Simulation summary

| Formula | Symmetry | Case | measured | Method | Remark | Result |
|---|---|---|---|---|---|---|
| CsCl-type PdIn | - | uniaxial strain ∥ [110]: +0.8% | - | DFT-PBEsol | - | DOS within ~0.2 eV of E$_F$ 0.347 states/eV per atom; ⟨v$_F$⟩ 10.03 10⁵ m/s; E$_{strain}$ 0.218 meV/atom; σ (uniaxial, tension positive) 0.740 GPa |
| Zr$_6$Cr$_3$NiIr$_2$ | Cmmm | - | - | DFT-r2SCAN | - | DOS within ~0.4 eV of E$_F$ 0.709 states/eV per atom; degree of spin polarisation around E$_F$ -37.11 %; largest on-site spin moment 2.231 μB |
| Mg$_2$PdIn | P4/mmm | - | - | DFT-PBEsol | without LO-TO splitting | highest Γ-point phonon frequency 295 cm⁻¹ |
| Ca$_{10}$CuAg | I4/mmm | - | - | DFT-r2SCAN | without LO-TO splitting | highest Γ-point phonon frequency 181 cm⁻¹ |
| CaLi$_2$As$_2$ | P$\bar{3}$m1 | - | - | HSE12 | - | calculated band gap E$_g$ 0.00 eV |
| Zr$_3$GeO$_8$ | I$\bar{4}$2m | -1% isotropic strain within the (110) plane | - | DFT-r2SCAN | - | minimum optical phonon frequency ω$_{min}$ at the Γ point (imaginary modes negative) 133.7 cm⁻¹; ε$_∞$ (isotropic average) 4.785; zero-frequency electronic refractive index (directional average) 2.188 |
| Cd$_3$MgO$_4$ | Pmmm | constrained to the Ca$_3$MgO$_4$ lattice | - | mBEEF | - | calculated min. direct gap 0.454 eV |
| KBC | P6$_3$/mmc | - | - | DFT-r2SCAN | - | cell volume per atom 11.5 A^3/atom |
| BN (boron nitride) | Fmm2 | - | BN (hexagonal, P63/mmc): band gap = 6.0 eV (direct) | evGW0@r2SCAN | - | calculated band gap E$_g$ 5.21 eV |
| CdHg$_3$SeTe$_3$ | Amm2 | - | - | r2SCAN+SOC | - | cell volume per atom 33.6 A^3/atom |
| GaAlTeS | P3m1 | -1.6% isotropic strain within the (0001) plane | - | rev-vdW-DF2 | doubtful: two programs disagree under rev-vdW-DF2 | calculated band gap E$_g$ 0.76 eV |
| NiCu$_2$Al | P4/mmm | - | - | SevenNet-l3i5 (machine-learned potential) | - | shear modulus (VRH average) 47.25 GPa; polycrystalline Young's modulus (Hill) 128.4 GPa; elastic stiffness constant C$_{11}$ 179.2 GPa; elastic stiffness constant C$_{12}$ 145.3 GPa; elastic stiffness constant C$_{13}$ 128.3 GPa; elastic stiffness constant C$_{33}$ 202.6 GPa |
| Al$_5$As$_2$P$_3$ | R3m | +0.75% isotropic strain within the (0001) plane | - | r2SCAN+D4 | - | cell volume per atom 21.5 A^3/atom |
| Ga$_2$Al$_2$As$_3$Bi | Fmm2 | - | - | GFN1-xTB (tight binding) | - | bulk modulus 50 GPa |
| 1T-vanadium(IV) selenide | P$\bar{3}$m1 | uniaxial strain ∥ [0001]: -2% | - | r2SCAN+D3(BJ) | - | cell volume per atom 20.0 A^3/atom |
| stannite Cu$_2$HgSiTe$_4$ | - | - | - | DFT-r2SCAN | - | formation energy per atom -0.15 eV/atom |
| La$_2$InCuSi$_2$ | P$\bar{6}$m2 | - | - | DFT-PBEsol | - | cell volume per atom 22.7 A^3/atom |
| CaNiGeSi2 | I4mm | - | - | AM05 | - | DOS within ~0.2 eV of E$_F$ 0.284 states/eV per atom |
| RuPdGaAl | F$\bar{4}$3m | - | - | MACE-MPA-0 (machine-learned potential) | - | shear modulus (VRH average) 69.67 GPa; polycrystalline Young's modulus (Hill) 186.5 GPa; elastic stiffness constant C$_{11}$ 260.7 GPa; elastic stiffness constant C$_{12}$ 158.6 GPa; elastic stiffness constant C$_{44}$ 85.78 GPa; Poisson's ratio ν$_H$ in the Hill approximation 0.339 |
| Al$_3$BP$_4$ | P$\bar{4}$m2 | - | - | DFT-HSE06 | - | calculated min. direct gap 1.743 eV |
| In$_2$GaAlP$_4$ | R3m | - | - | DFT-HSE06 | - | calculated min. direct gap 1.788 eV |
| Y$_2$AgSi | Amm2 | - | - | DFT (LDA) | - | cell volume per atom 22.2 A^3/atom |
| HgZn4Se2Te3 | R3m | - | - | PET-MAD-S 1.6+D3(BJ) (machine-learned potential) | - | cell volume per atom 27.0 A^3/atom |
| Ti2RuB2 | P4/mbm | - | - | rMS-RPBEl | - | cell volume per atom 11.0 A^3/atom |